Calculated properties

| Crystal | Symmetry | System | Method | Theoretical Eg [eV] |
|---|---|---|---|---|
| CaLa2Nb2O9 | I4/mmm | - | vdW-DF-C09 | 1.4 |
| TaW2Mo5 | P4/mmm | - | PBEsol+DMFT | 0.0 |
| Hf4ZnGaN2 | P-6m2 | +3% uniaxial strain along [11-20] | BEEF-vdW | 0.0 |
| Au2In4Sb | I4mm | - | GGA-PBEsol | 0.0 |
| Ti2W5 | C2/m | -1.6% uniaxial strain along [010] | GGA-PBEsol | 0.0 |
| silver tetrachloroaurate | C2/m | on the lattice of AgAuBr4 | r²SCAN | 0.9 |
| MnPt2Cd | P4/mmm | - | HSE | 0.0 |
| Nb2MoS6 | - | sheet | HSE | 0.0 |